According to DFT (r2SCAN), B2 HfRu (remark: without LO-TO splitting) has a highest optical phonon frequency at Γ of 169 1/cm.